DFT results

Formula  System  Functional  Remark  Result
In₀.₀₆₂₅Ga₀.₉₃₇₅As₀.₈₁₂₅P₀.₁₈₇₅–GaAs heterointerface on GaAs(001)  -  HSE06 with spin–orbit coupling  -  conduction band offset Ec(GaAs) − Ec(In₀.₀₆₂₅Ga₀.₉₃₇₅As₀.₈₁₂₅P₀.₁₈₇₅) -0.025 eV; valence band offset Ev(In₀.₀₆₂₅Ga₀.₉₃₇₅As₀.₈₁₂₅P₀.₁₈₇₅) − Ev(GaAs) -0.064 eV; calculated Eg(In₀.₀₆₂₅Ga₀.₉₃₇₅As₀.₈₁₂₅P₀.₁₈₇₅) 1.393 eV; calculated Eg(GaAs) 1.304 eV
film of Al₃Sc (111) on shcherbinaite-structured V₂O₅ (001)  -  r²SCAN+rVV10 with HSE06 band edges  the interface didn't stay intact  n-SBH 0.32 eV
TaC (100) grown on Cs₂TeBr₆ (100)  -  r²SCAN+rVV10  -  shortest film–substrate distance 2.63 angstrom; dipole potential step across the interface -0.19 eV
film of TiN (001) on In₂O₃ (110) (bixbyite type)  -  r²SCAN+rVV10  -  equilibrium interfacial distance d0 1.91 angstrom
Pm-3m HoTl(100) on P63/m Si3N4(10-10)  -  r²SCAN+rVV10  this method failed a lab check: work of separation  W_sep 3.38 J/m^2
Cu₂As in contact with Ga₂AsP (001)  -  r²SCAN with HSE06 band edges  this method failed its lab check  n-SBH 1.25 eV; p-SBH 0.56 eV
R-3m PdCoO2(01-12) on C2/m CuAl(11-2)  -  r²SCAN+rVV10  -  W_sep 2.48 J/m^2; shortest film–substrate distance 1.82 angstrom; contact potential difference V_CPD 0.61 eV
Ti₅Al₂C₃ (0001) deposited on KErS₂ (0001)  -  r²SCAN+rVV10 with HSE06 band edges  this method failed a lab check: a barrier's change between two metals on one substrate; 4f levels left out  n-SBH 2.93 eV; p-SBH 0.27 eV
ZnSnSb₂ (110) grown on InGaSb₂ (100) [zincblende (110)]  -  r²SCAN+rVV10  -  W_sep 1.26 J/m^2; shortest cross-interface distance d_min 2.61 angstrom; potential energy step across the interfacial dipole layer 0.03 eV
Fm-3m Al(111) on C2/c SrGeO3(10-1)  -  r²SCAN+rVV10 with HSE06 band edges  this method failed a lab check: a barrier's change between two metals on one substrate  n-SBH 0.52 eV; p-SBH 4.75 eV
CuAu(101) on ScB2(10−11) (aluminium diboride structure)  -  r²SCAN+rVV10  -  W_sep 3.12 J/m^2; adhesion work (no more than twice the surface energy of the metal) 2.81 J/m^2; Young's contact angle 0 deg; equilibrium interfacial distance d0 1.79 angstrom
a-ZrO₂ with a largely disordered RhZr overlayer, interfacial oxygen 4.5 nm⁻²  -  r²SCAN  a learned potential made the glass; this method failed its lab check  effective metal work function 3.676 eV
K (110) grown on TiC (100)  -  r²SCAN+rVV10  -  W_sep 0.87 J/m^2; shortest film–substrate distance 2.90 angstrom; contact potential difference V_CPD -2.14 eV
P63/mmc Hf2S(0001) on Fm-3m LiF(100)  -  r²SCAN+rVV10  this method failed a lab check: work of separation  W_sep 0.44 J/m^2
Si-for-Ga substitution at the Au/GaAs interface, Au(001) on GaAs(001)  sheet concentration of 1.56×10¹⁴ atoms/cm²  r²SCAN  a lone dopant may differ; an idealized interface; this method failed its lab check on Si and Ge  E_rel (Ga site, GaAs interior, main interface site = 0) 1.13 eV; E(Ga site, 7th GaAs atomic layer) − E(main interface site) 0.89 eV; E(Ga site, GaAs atomic layer 3) − E(main interface site) 0.36 eV; energy change on moving the impurity from the main interface site to the Ga site in the first atomic layer of GaAs 0.00 eV
YIr in contact with InGaP₂ (001)  -  r²SCAN  -  areal energy density of the interface -0.60 J/m^2
a-Ti₀.₆Hf₀.₄O₂/Ge heterojunction  -  r²SCAN with hybrid band edges  a learned potential made the glass; this method failed its lab check  conduction band offset Ec(Ti₀.₆Hf₀.₄O₂) − Ec(Ge) 1.535 eV; valence band offset Ev(Ge) − Ev(Ti₀.₆Hf₀.₄O₂) 2.761 eV
β-Ga₂O₃–β-Ga₁.₂₅Al₀.₇₅O₃ heterointerface on β-Al₀.₅Ga₁.₅O₃(2̄01)  -  a dielectric-dependent hybrid with spin–orbit coupling  -  conduction band offset Ec(β-Ga1.25Al0.75O3) − Ec(β-Ga2O3) 0.592 eV; calculated Eg(β-Ga₂O₃) 5.163 eV; calculated Eg(β-Ga1.25Al0.75O3) 5.886 eV
Pm-3m ScAl3(100) on F-43m SiC(110)  -  r²SCAN+rVV10  this method failed a lab check: work of separation  W_sep 2.77 J/m^2
ScGa2 on ZnO(0001)  -  r²SCAN  -  areal energy density of the interface -2.24 J/m^2
Ca₀.₅Pb₀.₅Sn₀.₇₅Ti₀.₂₅O₃–KSb₀.₇₅Ta₀.₂₅O₃ heterointerface on Ca₀.₅Pb₀.₅Sn₀.₇₅Ti₀.₂₅O₃(001)  -  a dielectric-dependent hybrid with spin–orbit coupling  -  valence band offset Ev(Ca₀.₅Pb₀.₅Sn₀.₇₅Ti₀.₂₅O₃) − Ev(KTa₀.₂₅Sb₀.₇₅O₃) 1.311 eV; calculated Eg(Ca₀.₅Pb₀.₅Sn₀.₇₅Ti₀.₂₅O₃) 3.753 eV; calculated Eg(KTa₀.₂₅Sb₀.₇₅O₃) 3.073 eV
VSn₂ in contact with GaAs (110)  -  r²SCAN with HSE06 band edges  this method failed its lab check  n-SBH 0.89 eV; p-SBH 0.34 eV
a-Al₂O₃ with a MnRu overlayer  -  r²SCAN  a learned potential made the glass  vacuum work function of the separated metal slab 4.426 eV; unrelaxed Wad 1.619 J/m^2
TmMg (100) grown on NbRu (111)  -  r²SCAN+rVV10  -  W_sep 4.44 J/m^2; shortest film–substrate distance 2.60 angstrom; contact potential difference V_CPD -1.27 eV